First-principles data

| formula | system | theory | remark | result |
|---|---|---|---|---|
| amorphous oxide of In and Zn in the atomic ratio 2:1 | In atom (bonded to 6 O; to 5 O without the defect; 3.68 Å from the defect) at interstitial H (charge -1; as H on metal; nearest metals In at 1.9 Å, In at 1.9 Å, In at 2.5 Å, In at 3.1 Å and In at 3.4 Å) | DFT-r2SCAN | such values missed their lab check, which had only other elements; a learned potential made the glass; the structure isn't a minimum in HSE06; usually not the lowest form at this charge; includes a lasting rearrangement of the glass; the sign means little, as η is near 1 | C_Q(¹¹⁵In) -128 MHz; asymmetry parameter η of the electric field gradient tensor 0.94 |
| amorphous In-Ga-Zn oxide (In:Ga:Zn = 3:2:1) | In atom (bonded to 6 O at 2.09 to 2.43 Å), defect-free, quenched sample 3 | r2SCAN with semicore states | such values missed their lab check, which had only other elements; a learned potential made the glass; the sign means little, as η is near 1 | C_Q(¹¹⁵In) 287 MHz |
| amorphous oxide of In and Ga in the atomic ratio 1:1 | In atom (bonded to 6 O; 3.91 Å from the defect) at an O vacancy (charge 0; the missing O was bonded to 3 In and 1 Ga; nearest metals In at 1.7 Å, Ga at 1.8 Å, In at 2.2 Å, In at 2.6 Å and Ga at 3.0 Å) | LAK on r2SCAN geometries | such values missed their lab check, which had only other elements; a learned potential made the glass | C_Q(¹¹⁵In) 248 MHz |
| amorphous 4:1:1 indium-gallium-zinc oxide | In atom (bonded to 4 O and 1 H; to 5 O without the defect; 2.17 Å from the defect) at an O vacancy holding one H (charge +1; as H on metal; the missing O was bonded to 3 In; nearest metals In at 2.1 Å, In at 2.2 Å, In at 2.2 Å, In at 3.0 Å and In at 3.5 Å) | HSE06 on r2SCAN geometries | such values missed their lab check, which had only other elements; a learned potential made the glass | C_Q(¹¹⁵In) -248 MHz |